Simulation summary

## a free-standing (100) film of 4 cation layers cut from cubic (Fm-3m) HfO2, bare
r²SCAN+rVV10 results
remark: not checked against measurements; the film left that phase as it relaxed, and what it became depends on the search
surface excess energy per unit area relative to the parent crystal, averaged over both sides: 1.486 J m⁻²
excess energy over the monoclinic bulk crystal (space group P21/c): 792.0 meV per cation
magnitude of the vacuum potential step across the slab: 0.00 eV

## free-standing (111) slab of polar orthorhombic (Pca21) ZrO2 with 3 cation layers, polar axis c, in-plane lattice relaxed, with areas as cut, bare, faces named by its polarization as cut
LDA on r²SCAN+rVV10 geometries results
remark: not checked against measurements; the film left that phase as it relaxed, and what it became depends on the search
surface excess energy per unit area relative to the parent crystal, averaged over both sides: 1.083 J m⁻²
excess energy over the monoclinic bulk crystal (space group P21/c): 555.4 meV per cation
vacuum level difference between the polar faces (positive minus negative): 0.00 eV